| Formula | System | Theory | Remark | Result |
|---|---|---|---|---|
| gaseous AlCl3(PMe3) | name: trichloro(trimethylphosphine)aluminium | ωB97X-D3(BJ) | - | Hirshfeld charge on the Al atom 0.32 e; Hirshfeld charge on each Cl atom -0.25 e; Hirshfeld charge on the trimethylphosphine ligand 0.43 e |
| gaseous AlMe(OSiH3) | name: methyl(siloxo)aluminium | ωB97X-D3(BJ) | - | Hirshfeld charge on the Al atom 0.46 e; Hirshfeld charge on the methyl ligand -0.16 e; Hirshfeld charge on the siloxo ligand -0.30 e; Hirshfeld spin population on the Al atom 0.77; Hirshfeld spin population on the methyl ligand 0.16; Hirshfeld spin population on the siloxo ligand 0.07 |
| gaseous AlCl(NHMe) | name: chloro(methylamido)aluminium | ωB97X-D3(BJ) | - | Hirshfeld charge on the Al atom 0.40 e; Hirshfeld charge on the Cl atom -0.23 e; Hirshfeld charge on the methylamido ligand -0.17 e; Hirshfeld spin population on the Al atom 0.83; Hirshfeld spin population on the Cl atom 0.09; Hirshfeld spin population on the methylamido ligand 0.08 |
| gaseous AlHPh | name: hydrido(phenyl)aluminium | ωB97X-D3(BJ) | - | Hirshfeld charge on the Al atom 0.34 e; Hirshfeld charge on the lone H on the central Al -0.16 e; Hirshfeld charge on the phenyl ligand -0.17 e; Hirshfeld spin population on the Al atom 0.81; Hirshfeld spin population on the lone H on the central Al 0.09; Hirshfeld spin population on the phenyl ligand 0.10 |
| gaseous AlCl(NEtMe)⁻ | singlet, anion of: chloro(ethylmethylamido)aluminium | ωB97X-D3(BJ) | - | Hirshfeld charge on the Al atom -0.14 e; Hirshfeld charge on the Cl atom -0.41 e; Hirshfeld charge on the ethylmethylamido ligand -0.45 e |
| gaseous Al(OMe)3⁻ | doublet, anion of: trimethoxoaluminium | ωB97X-D3(BJ) | the ion is at best metastable | Hirshfeld charge on the Al atom 0.22 e; Hirshfeld charge on each methoxo ligand -0.41 e; Hirshfeld spin population on the Al atom 0.75; Hirshfeld spin population on each methoxo ligand 0.08 |
| gaseous AlMe(SH)⁻ | singlet, anion of: methyl(sulfanyl)aluminium | ωB97X-D3(BJ) | - | Hirshfeld charge on the Al atom -0.21 e; Hirshfeld charge on the methyl ligand -0.38 e; Hirshfeld charge on the sulfanyl ligand -0.41 e |
| gaseous AlHBr2⁺ | doublet, cation of: dibromohydridoaluminium | ωB97X-D3(BJ) | - | Hirshfeld charge on the Al atom 0.69 e; Hirshfeld charge on the H atom -0.06 e; Hirshfeld charge on each Br atom 0.18 e; Hirshfeld spin population on the Al atom 0.01; Hirshfeld spin population on the H atom 0.00; Hirshfeld spin population on each Br atom 0.50 |
| gaseous AlFBr2 | name: dibromofluoroaluminium | ωB97X-D3(BJ) | - | Hirshfeld charge on the Al atom 0.58 e; Hirshfeld charge on the F atom -0.29 e; Hirshfeld charge on each Br atom -0.14 e |
| gaseous Al(OiPr)2 | name: diisopropoxoaluminium | ωB97X-D3(BJ) | - | Hirshfeld charge on the Al atom 0.46 e; Hirshfeld charge on each isopropoxo ligand -0.23 e; Hirshfeld spin population on the Al atom 0.85; lowest Hirshfeld spin population on one isopropoxo ligand 0.06; highest Hirshfeld spin population on one isopropoxo ligand 0.09 |
| gaseous Al(CF3)3 | name: tris(trifluoromethyl)aluminium | ωB97X-D3(BJ) | - | Hirshfeld charge on the Al atom 0.61 e; Hirshfeld charge on each trifluoromethyl ligand -0.21 e |
| gaseous Al(SiH3)⁻ | doublet, anion of: (silyl)aluminium | ωB97X-D3(BJ) | - | Hirshfeld charge on the Al atom -0.49 e; Hirshfeld charge on the silyl ligand -0.51 e; Hirshfeld spin population on the Al atom 0.81; Hirshfeld spin population on the silyl ligand 0.19 |
| gaseous Al(PH3)⁺ | singlet, cation of: (phosphine)aluminium | ωB97X-D3(BJ) | - | Hirshfeld charge on the Al atom 0.64 e; Hirshfeld charge on the phosphine ligand 0.36 e |
| gaseous AlMe2(CH2Ph) | name: (benzyl)dimethylaluminium | ωB97X-D3(BJ) | - | Hirshfeld charge on the Al atom 0.55 e; Hirshfeld charge on each methyl ligand -0.19 e; Hirshfeld charge on the benzyl ligand -0.17 e |
| gaseous AlMe2(dmp) | name: (3-dimethylaminopropyl)dimethylaluminium | ωB97X-D3(BJ) | - | Hirshfeld charge on the Al atom 0.42 e; Hirshfeld charge on each methyl ligand -0.25 e; Hirshfeld charge on the 3-dimethylaminopropyl ligand 0.07 e |
| gaseous AlMe2Cl⁺ | doublet, cation of: chlorodimethylaluminium (DMAC) | ωB97X-D3(BJ) | - | Hirshfeld charge on the Al atom 0.73 e; least positive Hirshfeld charge on one methyl ligand 0.04 e; most positive Hirshfeld charge on one methyl ligand 0.30 e; Hirshfeld charge on the Cl atom -0.07 e; Hirshfeld spin population on the Al atom 0.12; lowest Hirshfeld spin population on one methyl ligand 0.15 |
| gaseous AlBr3(OMe2)⁻ | doublet, in loosely held pieces, anion of: tribromo(dimethyl ether)aluminium | ωB97X-D3(BJ) | - | Hirshfeld charge on the Al atom 0.09 e; least positive Hirshfeld charge on one Br atom -0.35 e; most positive Hirshfeld charge on one Br atom -0.33 e; Hirshfeld spin population on the Al atom 0.70; Hirshfeld spin population on each Br atom 0.09 |
| gaseous AlMe3(OH2)⁺ | doublet, cation of: aquatrimethylaluminium | ωB97X-D3(BJ) | - | Hirshfeld charge on the Al atom 0.58 e; least positive Hirshfeld charge on one methyl ligand -0.10 e; most positive Hirshfeld charge on one methyl ligand 0.25 e; Hirshfeld charge on the aqua ligand 0.36 e; Hirshfeld spin population on the Al atom 0.12; lowest Hirshfeld spin population on one methyl ligand 0.06 |
| gaseous Al(OEt)2⁻ | singlet, anion of: diethoxoaluminium | ωB97X-D3(BJ) | - | Hirshfeld charge on the Al atom -0.11 e; least positive Hirshfeld charge on one ethoxo ligand -0.45 e; most positive Hirshfeld charge on one ethoxo ligand -0.44 e |
| gaseous AlCp⁺ | doublet, cation of: (cyclopentadienyl)aluminium | ωB97X-D3(BJ) | - | Hirshfeld charge on the Al atom 0.67 e; Hirshfeld charge on the cyclopentadienyl ligand 0.33 e; Hirshfeld spin population on the Al atom 0.85; Hirshfeld spin population on the cyclopentadienyl ligand 0.14 |
| gaseous AlMe2(NMe3)⁻ | singlet, anion of: dimethyl(trimethylamine)aluminium | ωB97X-D3(BJ) | - | Hirshfeld charge on the Al atom -0.22 e; Hirshfeld charge on each methyl ligand -0.39 e; Hirshfeld charge on the trimethylamine ligand 0.01 e |
| gaseous AlHEt2 | name: diethylhydridoaluminium | ωB97X-D3(BJ) | - | Hirshfeld charge on the Al atom 0.54 e; Hirshfeld charge on the lone H on the central Al -0.18 e; Hirshfeld charge on each ethyl ligand -0.18 e |
| gaseous Al(NH2)3⁺ | doublet, cation of: triamidoaluminium | ωB97X-D3(BJ) | - | Hirshfeld charge on the Al atom 0.75 e; least positive Hirshfeld charge on one amido ligand -0.08 e; most positive Hirshfeld charge on one amido ligand 0.40 e; Hirshfeld spin population on the Al atom 0.03; lowest Hirshfeld spin population on one amido ligand 0.05; highest Hirshfeld spin population on one amido ligand 0.89 |
| gaseous AlCl(NH2)2⁺ | doublet, cation of: diamidochloroaluminium | ωB97X-D3(BJ) | - | Hirshfeld charge on the Al atom 0.73 e; Hirshfeld charge on the Cl atom -0.10 e; least positive Hirshfeld charge on one amido ligand -0.04 e; most positive Hirshfeld charge on one amido ligand 0.41 e; Hirshfeld spin population on the Al atom 0.03; Hirshfeld spin population on the Cl atom 0.00 |
| gaseous AlMe(NHMe) | name: methyl(methylamido)aluminium | ωB97X-D3(BJ) | - | Hirshfeld charge on the Al atom 0.37 e; Hirshfeld charge on the methyl ligand -0.18 e; Hirshfeld charge on the methylamido ligand -0.19 e; Hirshfeld spin population on the Al atom 0.81; Hirshfeld spin population on the methyl ligand 0.13; Hirshfeld spin population on the methylamido ligand 0.07 |
| gaseous AlMe(nBu)⁺ | singlet, cation of: butyl(methyl)aluminium | ωB97X-D3(BJ) | - | Hirshfeld charge on the Al atom 0.75 e; Hirshfeld charge on the methyl ligand -0.04 e; Hirshfeld charge on the butyl ligand 0.29 e |
| gaseous AlCl2(OPh) | name: dichloro(phenoxo)aluminium | ωB97X-D3(BJ) | - | Hirshfeld charge on the Al atom 0.62 e; Hirshfeld charge on each Cl atom -0.18 e; Hirshfeld charge on the phenoxo ligand -0.25 e |
| gaseous AlCpMe2 | name: (cyclopentadienyl)dimethylaluminium | ωB97X-D3(BJ) | - | Hirshfeld charge on the Al atom 0.50 e; Hirshfeld charge on the cyclopentadienyl ligand -0.06 e; Hirshfeld charge on each methyl ligand -0.22 e |
| gaseous AlH2(NHMe)⁻ | doublet, anion of: dihydrido(methylamido)aluminium | ωB97X-D3(BJ) | the ion is at best metastable | Hirshfeld charge on the Al atom -0.13 e; Hirshfeld charge on each lone H on the central Al -0.24 e; Hirshfeld charge on the methylamido ligand -0.40 e; Hirshfeld spin population on the Al atom 0.80; Hirshfeld spin population on each lone H on the central Al 0.05; Hirshfeld spin population on the methylamido ligand 0.11 |
| gaseous AlCl3 | name: aluminium trichloride | ωB97X-D3(BJ) | - | Hirshfeld charge on the Al atom 0.54 e; Hirshfeld charge on each Cl atom -0.18 e |
| gaseous AlOI⁻ | doublet, anion of: iodooxoaluminium | ωB97X-D3(BJ) | - | Hirshfeld charge on the Al atom 0.09 e; Hirshfeld charge on the O atom -0.70 e; Hirshfeld charge on the I atom -0.39 e; Hirshfeld spin population on the Al atom 0.68; Hirshfeld spin population on the O atom 0.16; Hirshfeld spin population on the I atom 0.17 |
| gaseous AlH2I⁻ | doublet, anion of: dihydridoiodoaluminium | ωB97X-D3(BJ) | - | Hirshfeld charge on the Al atom -0.11 e; Hirshfeld charge on each H atom -0.23 e; Hirshfeld charge on the I atom -0.43 e; Hirshfeld spin population on the Al atom 0.80; Hirshfeld spin population on each H atom 0.06; Hirshfeld spin population on the I atom 0.09 |